Calculated properties

In3Ga2P2As3 (space group R3m) by DFT-LDA → mean atomic volume 25 Å³ per atom
ZnWO4, sheet, -1% biaxial strain in its plane by DFT-LDA → ionization energy 8.0 eV
ordered Sn0.5Si0.5O2 (space group Cmmm), -1.5% biaxial strain in the (001) plane by GW (G₀W₀@PBE) → computed energy gap 4.5 eV
Ni3AgAl4 (space group Cmmm), +0.75% biaxial strain in the (001) plane by DFT (PBEsol) → unit-cell parameter a 6.106 angstrom, lattice constant b 11.93 angstrom, c 2.816 angstrom, theoretical density 6.348 g/cc, average distance from each atom to its closest neighbor 2.533 angstrom, shortest Ni–neighbor distance in the first coordination shell 2.503 angstrom